NiFeO₂ (C2/m, no. 12) by DFT (PBE) -> net magnetization 0.00 μB per atom